Calculated properties

Mn-doped Σ3 (112)[1-10] symmetric tilt grain boundary of fcc Ir, substituting for Ir, 1.38 solute atoms per nm² by DFT (r2SCAN) -> minimum Mn-Ir distance 2.67 Å, net atomic charge of the Mn solute from Bader analysis 1.01 e, normal expansion relative to the clean grain boundary -0.01 Å, magnetic moment of the Mn solute 3.45 μB